Formula  Space group  System  Theory  Remark  Result
CrB-type VB  -  (011) top surface, current along [100], single crystal with fully diffuse surfaces  r²SCAN + a Boltzmann size-effect model  not checked against measurements; its bulk resistivity comes from a calculation that missed its lab check  resistivity at 295 K for a film thickness of 5 nm 32.9 μΩ cm; resistivity at 295 K for a film thickness of 10 nm 23.7 μΩ cm; resistivity at 295 K for a film thickness of 20 nm 18.5 μΩ cm
AlB2-type NbB2  P6/mmm  (10-11) top surface, current along [-12-10], single crystal with fully diffuse surfaces  r²SCAN + a Boltzmann size-effect model  not checked against measurements; its bulk resistivity comes from a calculation that missed its lab check  resistivity at 295 K for a film thickness of 5 nm 16.1 μΩ cm; resistivity at 295 K for a film thickness of 10 nm 12.9 μΩ cm; resistivity at 295 K for a film thickness of 20 nm 11.3 μΩ cm
AlB2-type VB2  -  (10-11) top surface, current in that plane and perpendicular to [-12-10], single crystal with fully diffuse surfaces  r²SCAN + a Boltzmann size-effect model  not checked against measurements; its bulk resistivity comes from a calculation that missed its lab check  resistivity at 295 K for a film thickness of 5 nm 12.9 μΩ cm; resistivity at 295 K for a film thickness of 10 nm 10.2 μΩ cm; resistivity at 295 K for a film thickness of 20 nm 8.79 μΩ cm
LaOs2Si2  I4/mmm  (101) top surface, current along [010], single crystal with fully diffuse surfaces  r²SCAN + a Boltzmann size-effect model  not checked against measurements; its bulk resistivity comes from a calculation that missed its lab check  resistivity at 295 K for a film thickness of 5 nm 52.7 μΩ cm; resistivity at 295 K for a film thickness of 10 nm 39.5 μΩ cm; resistivity at 295 K for a film thickness of 20 nm 32.8 μΩ cm
Mg2Ni3Si  R-3m  averaged over orientations, single crystal with fully diffuse surfaces  RPBE + a Boltzmann size-effect model  not checked against measurements; its bulk resistivity comes from a calculation that missed its lab check  resistivity at 295 K for a film thickness of 5 nm 45.8 μΩ cm; resistivity at 295 K for a film thickness of 10 nm 33.3 μΩ cm; resistivity at 295 K for a film thickness of 20 nm 26.5 μΩ cm; resistivity at 295 K for a film thickness of 50 nm 22.4 μΩ cm
Li2PtGa  F-43m  (110) top surface, current along [1-10], single crystal with fully diffuse surfaces  r²SCAN + a Boltzmann size-effect model  not checked against measurements; its bulk resistivity comes from a calculation that missed its lab check  resistivity at 295 K for a film thickness of 5 nm 14.0 μΩ cm; resistivity at 295 K for a film thickness of 10 nm 11.4 μΩ cm; resistivity at 295 K for a film thickness of 20 nm 9.92 μΩ cm
Al2NiSc  Cmcm  (111) top surface, current in that plane and perpendicular to [1-10], single crystal with fully diffuse surfaces  r²SCAN + a Boltzmann size-effect model  not checked against measurements; its bulk resistivity comes from a calculation that missed its lab check  resistivity at 295 K for a film thickness of 5 nm 48.4 μΩ cm; resistivity at 295 K for a film thickness of 10 nm 35.5 μΩ cm; resistivity at 295 K for a film thickness of 20 nm 28.5 μΩ cm
NbPd2  Immm  (110) top surface, current along [1-10], single crystal with fully diffuse surfaces  r²SCAN + a Boltzmann size-effect model  not checked against measurements; its bulk resistivity comes from a calculation that missed its lab check  resistivity at 295 K for a film thickness of 5 nm 18.5 μΩ cm; resistivity at 295 K for a film thickness of 10 nm 14.4 μΩ cm; resistivity at 295 K for a film thickness of 20 nm 12.3 μΩ cm
rock-salt SnP  Fm-3m  averaged over orientations, single crystal with fully diffuse surfaces  r²SCAN with spin–orbit coupling + a Boltzmann size-effect model  not checked against measurements; its bulk resistivity comes from a calculation that missed its lab check  resistivity at 295 K for a film thickness of 5 nm 18.9 μΩ cm; resistivity at 295 K for a film thickness of 10 nm 14.1 μΩ cm; resistivity at 295 K for a film thickness of 20 nm 11.5 μΩ cm; resistivity at 295 K for a film thickness of 50 nm 10.1 μΩ cm
body-centered cubic Mo  -  (110) top surface, current in that plane and perpendicular to [1-11], single crystal with fully diffuse surfaces  r²SCAN + a Boltzmann size-effect model  -  resistivity at 295 K for a film thickness of 5 nm 10.2 μΩ cm; resistivity at 295 K for a film thickness of 10 nm 8.07 μΩ cm; resistivity at 295 K for a film thickness of 20 nm 6.75 μΩ cm
D011 Al3Ni  -  (011) top surface, current along [100], single crystal with fully diffuse surfaces  r²SCAN + a Boltzmann size-effect model  not checked against measurements; its bulk resistivity comes from a calculation that missed its lab check  resistivity at 295 K for a film thickness of 5 nm 31.2 μΩ cm; resistivity at 295 K for a film thickness of 10 nm 22.9 μΩ cm; resistivity at 295 K for a film thickness of 20 nm 18.5 μΩ cm
WC-type TaN  -  averaged over orientations, single crystal with fully diffuse surfaces  r²SCAN with spin–orbit coupling + a Boltzmann size-effect model  not checked against measurements; its bulk resistivity comes from a calculation that missed its lab check  resistivity at 295 K for a film thickness of 5 nm 557 μΩ cm; resistivity at 295 K for a film thickness of 10 nm 341 μΩ cm; resistivity at 295 K for a film thickness of 20 nm 215 μΩ cm; resistivity at 295 K for a film thickness of 50 nm 124 μΩ cm
L12 LaSn3  Pm-3m  (111) top surface, current along [10-1], single crystal with fully diffuse surfaces  r²SCAN + a Boltzmann size-effect model  not checked against measurements; its bulk resistivity comes from a calculation that missed its lab check; the lattice has imaginary phonons at 295 K in one or more functionals  resistivity at 295 K for a film thickness of 5 nm 35.2 μΩ cm; resistivity at 295 K for a film thickness of 10 nm 30.9 μΩ cm; resistivity at 295 K for a film thickness of 20 nm 28.8 μΩ cm
AuGa2  Fm-3m  (001) top surface, current along [110], single crystal with fully diffuse surfaces  r²SCAN + a Boltzmann size-effect model  not checked against measurements; its bulk resistivity comes from a calculation that missed its lab check  resistivity at 295 K for a film thickness of 5 nm 19.7 μΩ cm; resistivity at 295 K for a film thickness of 10 nm 15.4 μΩ cm; resistivity at 295 K for a film thickness of 20 nm 12.8 μΩ cm
YCo2B2  I4/mmm  (101) top surface, current in that plane and perpendicular to [010], single crystal with fully diffuse surfaces  r²SCAN + a Boltzmann size-effect model  not checked against measurements; its bulk resistivity comes from a calculation that missed its lab check  resistivity at 295 K for a film thickness of 5 nm 20.8 μΩ cm; resistivity at 295 K for a film thickness of 10 nm 15.4 μΩ cm; resistivity at 295 K for a film thickness of 20 nm 12.6 μΩ cm
breithauptite (NiSb)  P63/mmc  (10-11) top surface, current along [-12-10], single crystal with fully diffuse surfaces  r²SCAN + a Boltzmann size-effect model  not checked against measurements; its bulk resistivity comes from a calculation that missed its lab check  resistivity at 295 K for a film thickness of 5 nm 17.6 μΩ cm; resistivity at 295 K for a film thickness of 10 nm 12.9 μΩ cm; resistivity at 295 K for a film thickness of 20 nm 10.3 μΩ cm